## MgLa2Zn [Fm-3m], (110) surface, 10.7 Å film
r2SCAN results
work function: 3.0 eV

## calcium cobalt arsenide CaCo2As2 [#67], Sr substitutional on Ca (Sr_Ca), on 1 of 6 sublattice sites
r2SCAN results
density of states within about 0.4 eV of the Fermi level: 0.657 states/eV per atom
spin polarisation near the Fermi level: -7.50 %
net spin moment of the cell: 4.509 μB
largest spin moment on one atom: 0.950 μB

## calcium magnesium fluoride CaMgF4 [#15], (010) surface, 10.8 Å thick film
HSE06 results
calculated smallest direct gap: 8.811 eV

## intermetallic Ru7CuAl6 [#123]
HSEsol results
density of states within about 0.4 eV of the Fermi level: 0.669 states/eV per atom

## intermetallic CaIrIn4 [#51], (001) surface, 14.9 Å thick film
PBEsol results
work function: 3.5 eV

## PrCuSb2 [P4/nmm]
LDA (VWN) results
calculated band gap: 0.0 eV

## Mn3Ga4 [R-3m], (10-11) surface, 3.5 Å film
PBEsol results
net magnetic moment: 1.3 μB/atom

## Ba3NiRu2Ir3Sb4As2 [#5]
PBEsol results
formation energy: -0.5 eV/atom